First-principles data

- a-SiO2 functionalized with OH at 4.1 groups/nm², surface O atom (bonded to Si, and to Al of the adsorbate; 0.2 Å below the adsorbate-free surface's top heavy atom) beside reacted AlMe2(OiPr) (split into C4H10AlO (on O) and CH3 (on Si)), adsorption density 0.69 nm⁻²: PBEsol ΔSCF on r²SCAN+rVV10 geometries (remark: its lab check passed, but had no case like this; one small patch, and a learned potential made the glass; the surface is metastable, as it has a lower form; other products may be lower) O 1s XPS binding energy referred to the vacuum level of the surface before adsorption and calibrated to a single measured peak 537.56 eV, O 1s CLS relative to the substrate component -0.60 eV